Computed values

Zr2Co2Li in Immm, -3% uniaxial strain along [010] / mBEEF / reflectance at 589 nm 56.08 % / refractive index at 589 nm 3.389 / extinction coefficient at 589 nm 3.406 / refractive index at 193 nm 0.833 / extinction coefficient at 193 nm 2.252
ordered WAl0.5In0.5Se4 in Cm / r2SCAN-L / reflectance at 589 nm 39.02 % / refractive index at 589 nm 2.752 / extinction coefficient at 589 nm 1.993 / refractive index at 193 nm 1.773 / extinction coefficient at 193 nm 1.977